HSE predicts that Hf on C's site in C [Fd-3m] (charge +1, spin 1/2, about Cs symmetry, nucleus: C with 4 C at 1.51 to 1.55 Å, 2.26 Å from the atom with the most spin, mean of 2 alike) has an A(¹³C) principal value (smallest in magnitude) of 8.34 MHz, a ¹³C hyperfine tensor eigenvalue with the second-largest absolute value of 8.73 MHz, a ¹³C hyperfine principal value Azz (largest in magnitude) of 15.5 MHz and a core-polarization correction to the ¹³C Fermi-contact hyperfine coupling of -2.02 MHz. HSE predicts that Pt substituting for Si in 3C-SiC (3C polytype, charge +1, spin 1/2, about C1 symmetry, nucleus: C with 4 Si at 1.88 to 1.89 Å, 4.76 Å from the atom with the most spin, mean of 2 alike) has an A(¹³C) principal value (smallest in magnitude) of 13.8 MHz, a ¹³C hyperfine tensor eigenvalue with the second-largest absolute value of 13.8 MHz, a ¹³C hyperfine principal value Azz (largest in magnitude) of 22.4 MHz and a core-polarization correction to the ¹³C Fermi-contact hyperfine coupling of -2.83 MHz.